{"formula": "K2PtAs2", "sg": "Cmcm", "xc": "hybrid DFT (HSE06)", "calculated min. direct gap [eV]": 0.97, "calculated band gap including spin-orbit coupling [eV]": 0.96}
{"formula": "L12 ZrRh3", "sg": "Pm-3m", "xc": "DFT (r2SCAN)", "heat of formation [eV/atom]": -0.74}
{"formula": "delafossite CuAlO2", "sg": "R-3m", "xc": "DFT (r2SCAN)", "modulus of rigidity (G) [GPa]": 89, "Young's modulus (Y) [GPa]": 230}
{"formula": "K2SrF4", "sg": "Pbam", "xc": "DFT (r2SCAN)", "magnetic moment per atom [Bohr magnetons per atom]": 0.00}